First-principles data

Within hybrid DFT (HSE06), GeSiTe3 [P-31m] is found to have a calculated electronic band gap of 0.0 eV.
Within DFT (r2SCAN), Os4Ta3Li [#229] is found to have a calculated electronic band gap of 0.0 eV.
Within hybrid DFT (HSE06), YLaSiPoO4 [#57] is found to have a calculated electronic band gap of 2.4 eV.
In17AuSb6S36 [#6] was studied in HSEsol, where its calculated electronic band gap equals 1.7 eV.
Within hybrid DFT (HSE06), In2MoO6 [P321] is found to have a calculated electronic band gap of 3.4 eV.
BaPbBiSbO6 [P21] was studied in hybrid DFT (HSE06), where its calculated electronic band gap equals 3.1 eV.
TlGaCl6 [P-1] was studied in r2SCAN+rVV10, where its calculated electronic band gap equals 0.9 eV.
HfAg2O3 [#12] was studied in r2SCANh, where its calculated electronic band gap equals 2.5 eV.
Within hybrid DFT (HSE06), Cd2Ca2As2Se [#166] is found to have a calculated electronic band gap of 1.7 eV.
Ni6IrZn3Al2 [P1] was studied in DFT (r2SCAN), where its calculated electronic band gap equals 0.0 eV.
AlBiS3 [#11] was studied in hybrid DFT (HSE06), where its calculated electronic band gap equals 2.8 eV.
Cs6Pb6Ti4Si2O21 [P-31m] was studied in DD-r2SCANH with spin-orbit coupling, where its calculated electronic band gap equals 5.4 eV.
Within DFT (r2SCAN), Ta2Au6Al [C2/m] is found to have a calculated electronic band gap of 0.0 eV.
Within hybrid DFT (HSE06), Be13C5N2 [#38] is found to have a calculated electronic band gap of 1.6 eV.
Within hybrid DFT (HSE06), TiSc22GdTe12S24 [#6] is found to have a calculated electronic band gap of 1.5 eV.
AlV2O7H [#65] was studied in DD-RSH-CAM, where its calculated electronic band gap equals 7.1 eV.
InZnGeN3 [#4] was studied in DD-r2SCANH with spin-orbit coupling, where its calculated electronic band gap equals 2.3 eV.
Nb7GaO12 [#146] was studied in hybrid DFT (HSE06), where its calculated electronic band gap equals 1.5 eV.
Within r2SCANh, Cu16Ga7SnB8PS31 [P1] is found to have a calculated electronic band gap of 1.4 eV.
Within hybrid DFT (HSE06), ZnBeSc(PO4)F4 [I-4m2] is found to have a calculated electronic band gap of 6.5 eV.
Within HSEsol, BaPb26Se27 [Fm-3m] is found to have a calculated electronic band gap of 0.7 eV.
Within hybrid DFT (HSE06), monoclinic Ga2Se3 is found to have a calculated electronic band gap of 2.1 eV. As measured, it has a band gap of 2.04 eV (β, 77 K, indirect, electroabsorption).
Within hybrid DFT (HSE06), Mg4Te3Se [#121] is found to have a calculated electronic band gap of 3.1 eV.
VMgO2 [#166] was studied in HSEsol, where its calculated electronic band gap equals 3.2 eV.
Ga2BaTe4 [#97] was studied in hybrid DFT (HSE06), where its calculated electronic band gap equals 1.1 eV.
CoMnSi4 [#123] was studied in DFT (r2SCAN), where its calculated electronic band gap equals 0.0 eV.
Within r2SCAN+rVV10, LaSr12Ba4AsS16 [#2] is found to have a calculated electronic band gap of 1.2 eV.
Within DFT (r2SCAN), MoB2O6 [#13] is found to have a calculated electronic band gap of 2.8 eV.
AuMo2Ti [#129] was studied in DFT (r2SCAN), where its calculated electronic band gap equals 0.0 eV.
Within r2SCAN+rVV10, SnSe2 [#122] is found to have a calculated electronic band gap of 1.5 eV. Measurements on SnSe2 (trigonal, P-3m1) find a band gap of 0.97 eV.
W14Ta14O76Te [#146] was studied in hybrid DFT (HSE06), where its calculated electronic band gap equals 2.4 eV.
PdBa3O4 [#47] was studied in DFT (r2SCAN), where its calculated electronic band gap equals 0.3 eV.